First-principles data

Crystal  System  Functional  Remark  Result
TiN(100) (clean surface)  inhibitor layer of benzenethiol (bound by PhSH → C6H5S* + ½ H2), 1.78 nm² cell  RPBE//r2SCAN+rVV10  r2SCAN+rVV10 missed its lab check on layers' densities and losses  full-layer coverage, until sites run out or further molecules gain over 1.1 eV less than the first 3.4 molecules per nm²
a-Al2O3 (7.2 OH/nm²)  inhibitor layer of octylphosphonic acid (bound by OctPO3H2 → OctPO3H2*), 1.11 nm² cell  rev-vdW-DF2//r2SCAN+rVV10  r2SCAN+rVV10 missed its lab check on layers' densities and losses; one patch of a glass that a learned potential made; some protons have moved; the slab has a lower form  full-layer coverage, until sites run out or further molecules gain over 0.8 eV less than the first 4.5 molecules per nm²
methylated amorphous SiO2 (a model of SiOCH), with 2.8 Si-CH3 and 1.4 OH per nm²  inhibitor layer of butyltrihydroxysilane (bound by Si(nBu)(OH)3 → SiC4H11O3* + H*, opening a bond of the surface), 1.45 nm² cell  r2SCAN+rVV10  this method missed its lab check on layers' densities and losses; one patch of a glass that a learned potential made; the slab may have a lower form  full-layer coverage, until sites run out or further molecules gain over 0.5 eV less than the first 2.8 molecules per nm²
Ru(0001) (clean surface)  inhibitor layer of pentanenitrile (bound by BuCN → C5H8N* + ½ H2), 1.57 nm² cell  optB88-vdW//r2SCAN+rVV10  r2SCAN+rVV10 missed its lab check on layers' densities and losses  full-layer coverage, until sites run out or further molecules gain over 1.4 eV less than the first 2.5 molecules per nm²